Crystal, Case, Functional, Remark, Highest occupied state of the slab's upper half relative to the vacuum level [eV], LUMO level of the upper half of the slab relative to vacuum [eV]
"Si(111), with one OH on each top Si atom", 1.15 nm^2 surface supercell, HSE06//r2SCAN+rVV10, -, -4.70, -3.17
Br-exchanged Ge(111):H (one H per top Ge atom) with 7.2 H per nm² converted to Br, 1.25 nm^2 surface supercell, HSE06//r2SCAN+rVV10, r2SCAN+rVV10 missed its lab check on level shifts, -5.92, -4.86